Calculated properties

Within r2SCAN+rVV10, the etch step (*O)3SiF + HF(g) → (*O)2SiF2 + *OH (HF breaking the Si-O back bond) on α-cristobalite SiO2(101) with 4.9 NH2 per nm² (lateral cell size: 1.63 nm²) (remark: the surface is metastable, as it has a lower form) is found to have a vacuum-aligned HOMO level of the starting slab of -5.86 eV, a lowest unoccupied level of the slab relative to the vacuum level before reaction of -0.60 eV and a μ⊥(TS) − μ⊥(initial surface) per cell, positive toward the vacuum of -0.15 e Å.